Calculated properties

DD-RSH-CAM with spin-orbit coupling run on ordered Ge0.875Si0.125 (R3m) finished: theoretical band gap = 0.73 eV
the study of adsorption in HSE06+D4 (starting from r2SCAN's structures) run on CuAg5Zn4Ga2(001) surface (Pmm2) finished: adsorption energy of H by HSE06+D4 = 0.02 eV, adsorption energy of CO by HSE06+D4 = -0.69 eV, adsorption energy of H less that of CO by HSE06+D4 = 0.71 eV
r2SCAN+rVV10 run on Ag2Pd7F18 (P2_1/c) finished: density = 6.35 g/cm³, energy above competing phases = 29 meV/atom, cohesive energy = 3.38 eV/atom
r²SCAN run on Zr3Si(101) surface (P4_2/n) finished: surface energy = 1.85 J/m²
r²SCAN run on SrLaPt6P2 (P4/nmm), (101) surface finished: adsorption energy of whole CO2 in r2SCAN = -0.87 eV
GGA-PBEsol run on CaPuO4 (R-3m) (remark: the magnetic order is undecided) finished: largest atomic moment = 1.97 μB, magnetisation = 0.32 T, size of the spin polarisation at Fermi level = 100 %, lead of parallel spins over the best other order = 2 meV per magnetic atom
r2SCAN+rVV10 run on ordered Ge0.2Si0.8C (I-4) finished: bulk modulus = 222 GPa
r²SCAN run on Ba4GeO (Cmcm), (310) surface finished: work function = 2.28 eV
r2SCAN+rVV10 run on Cs2Sn2WN4 (R-3) finished: density = 5.54 g/cm³, energy above competing phases = 107 meV/atom, cohesive energy = 4.37 eV/atom
r²SCAN run on AgNi2AlO6(131) surface (C2/m), no spin finished: surface energy = 1.17 J/m²
r²SCAN run on Ba2(O2)2·H2O (Fmm2) finished: energy of formation = -1.68 eV per atom
r²SCAN run on SrScHf2N4(01-18) surface (R-3m) finished: work function = 1.68 eV